Simulation summary

At the PBEsol level, diffusion of Th along the Σ9 (114)[1-10] symmetric tilt grain boundary of fcc Ir (remark: the same calculation in r2SCAN missed its lab check) shows an energy barrier for migration along [1-10] of the pair formed by Th on an Ir site and an Ir vacancy of 2.07 eV and an energy barrier for migration along [22-1] of the pair formed by Th on an Ir site and an Ir vacancy of 4.84 eV.